Simulation summary

| compound | space group | system | method | result |
|---|---|---|---|---|
| (111) UGe3 surface | Pm-3m | 4.8 Å film | LDA+SOC | DOS near EF (about ±0.2 eV) 2.523 states/eV per atom |
| (100) BaPd2Ag4 surface | I4/mmm | 3.5 Å film | r2SCAN meta-GGA | calculated energy gap 0.00 eV |